1. zinc-blende SiGe, 6 GPa: PBE calculated band gap 0.5 eV [observed: Si0.5Ge0.5 (alloy, amorphous): optical gap 1.45 eV (film, hydrogenated a-Si,Ge:H, about 50 at.% Ge, glow discharge, Tauc plot)]
2. KBe$_2$BO$_3$F$_2$ [#155]: PBE+D3(BJ) average electron effective mass 0.64 m_0